amorphous InGaZnO4 (cooled at 3 K/ps), Ga atom (bonded to 4 O; 3.55 Å from the defect) (the lower in coupling of 2 such) at interstitial H (charge +1; as a hydroxyl; nearest metals Zn at 2.4 Å, In at 2.7 Å, Zn at 2.9 Å, Ga at 3.0 Å and Zn at 3.0 Å) by HSE06 on r2SCAN geometries (remark: such values missed their lab check; a learned potential made the glass; includes a lasting rearrangement of the glass; the sign means little, as η is near 1) -> nuclear quadrupole coupling constant C_Q of ⁷¹Ga -20.9 MHz